DFT results

orthorhombic cesium europium chloride (CsEuCl3) (#62) by PBE+U => ΔE_f -2.67 eV per atom
monoclinic Ni3Sn3Sb (#8) by vdW-DF2 => ΔE_f 0.06 eV per atom
orthorhombic ZrSi2O6 (#21) by DFT-LDA (remark: doubtful: it includes the strain energy of another functional's geometry) => ΔE_f -3.15 eV per atom
trigonal SiSbI (#156) by rev-vdW-DF2 => ΔE_f 0.05 eV per atom
cubic palladium dioxide (PdO2) (#225) by MACE-MPA-0 (machine-learned potential) => ΔE_f -0.18 eV per atom
WP2 (Cmc21) by DFT (PBEsol) => ΔE_f -0.49 eV per atom
rhombohedral Cr2AlNbS6 (#146) by LAK (remark: doubtful: it includes the strain energy of another functional's geometry) => ΔE_f -1.03 eV per atom
rhombohedral CaMgPCl (#160) by MACE-MPA-0+D3(BJ) (machine-learned potential) => ΔE_f -1.50 eV per atom
TiWS3Se (P3m1) by PBE+D3(BJ) => ΔE_f -1.00 eV per atom
W2S3Te (Imm2) by PBE+D3(BJ) => ΔE_f -0.70 eV per atom
14H-silicon carbide (#156) by WC => ΔE_f -0.26 eV per atom; vs lab value: SiC (3C, F-43m): formation enthalpy -66.9 kJ/mol, or -0.347 eV/atom (300 K)
trigonal TiSi3C4 (#156) by r2SCAN meta-GGA => ΔE_f -0.28 eV per atom
monoclinic Hf2TiZrO8 (#10) by DFT (PBE) => ΔE_f -3.36 eV per atom
ScGaN2 (R-3m) by PET-MAD-S 1.6 (machine-learned potential) => ΔE_f -1.20 eV per atom
trigonal K3As5O9 (#157) by SevenNet-l3i5 (machine-learned potential) => ΔE_f -1.44 eV per atom
CsCu4S3 (P4/mmm) by r2SCAN meta-GGA => ΔE_f -0.54 eV per atom
trigonal Sn3C (#164) by r²SCAN+rVV10 (remark: doubtful: it includes the strain energy of another functional's geometry) => ΔE_f 0.76 eV per atom
tetragonal TiSiN (#109) by MACE-MPA-0 (machine-learned potential) => ΔE_f -0.59 eV per atom
monoclinic Ga2Al2NP3 (#8) by PBEsol+D3 (remark: doubtful: it includes the strain energy of another functional's geometry) => ΔE_f -0.52 eV per atom
WZ aluminum arsenide by MACE-MPA-0 (machine-learned potential) => ΔE_f -0.49 eV per atom; vs lab value: AlAs (F-43m): formation enthalpy -116.3 kJ/mol (298.15 K)
trigonal LiAg2O6 (#150) by SevenNet-0 (machine-learned potential) (remark: doubtful: it relaxed to a cell whose proportions differ from the given one's by over 8%) => ΔE_f 0.26 eV per atom
orthorhombic Na2VO3 (#36) by r2SCAN meta-GGA => ΔE_f -2.35 eV per atom
monoclinic ScSbSTe2 (#6) by MACE-MPA-0 (machine-learned potential) => ΔE_f -0.78 eV per atom
monoclinic CoAl2Ni (#8) by DFT (PBEsol) => ΔE_f -0.51 eV per atom